Computed values

Crystal  Case  Functional  ZPE shift of the forward reaction barrier, from the adsorbed state [eV]  Zero-point correction to E_TS, with the separated reactants as the zero of energy [eV]  Zero-point vibrational contribution to ΔE_ads in the pre-reaction state [eV]  ZPE correction to the reaction energy, separated reactants → separated products [eV]
low-cristobalite SiO2(101) with 4.9 single silanol groups per square nanometre  reaction O-H* + V(NMe2)4 → O-V(NMe2)3* + HNMe2 (first ligand exchange), 1.63 nm² surface cell  r²SCAN+rVV10  -0.09  -0.08  0.01  0.01